When a Cl atom (bonded to Si of the surface) of reacted MoOCl4 (split into Cl2MoO (on Co and Si), Cl (on Si) and Cl (on Co and Si)) on clean CoSi2(111) with the surface stacking sequence Si/Co/Si (surface coverage 0.91 nm⁻²) is calculated with r2SCAN+rVV10 (remark: other products may be lower), the adsorbate–surface Cl–Si bond length is 2.08 Å and the Δz above the uppermost heavy atom of the adsorbate-free surface is 2.6 Å.